Q: What does r2SCAN+rVV10 give for a C atom (in C8H21HfN2O2; bonded to 3 H and N; one of 2 alike) of the adsorbed product of the step O-Hf(NEtMe)3* + glycol → O-Hf(NEtMe)2(OCH2CH2OH)* + HNEtMe (earlier: Hf(NEtMe)4 binds at O-H and loses NEtMe as HNEtMe) on α-cristobalite SiO2(101) with 4.9 Q³ silanols/nm² (adsorbed at a surface density of 0.61 × 10¹⁴ per cm²) (remark: the product may have lower forms)?
A: The shortest bond length C-H is 1.09 Å, the longest bond length C-H is 1.10 Å, the bond length C-N is 1.45 Å and the height above the adsorbate-free surface's top heavy atom is 3.9 Å.

Q: What does r2SCAN+rVV10 give for a C atom (bonded to 2 H and 2 C; one of 2 alike) of intact adsorbed 3-hexyne on bare Mo(110) (coverage 0.89 per nm²)?
A: The shortest bond length C-H is 1.09 Å, the longest bond length C-H is 1.12 Å, the shortest bond length C-C is 1.51 Å, the longest bond length C-C is 1.52 Å and the height above the adsorbate-free surface's top heavy atom is 2.8 Å.